DFT results

crystal & symmetry & theory & energy of formation [eV per atom] \\
\hline
MgNi₃S₄ & P-43m & r2SCAN & -0.41 \\
Na₃Ag₃Sb₂ & R-3m & r2SCAN & -0.34 \\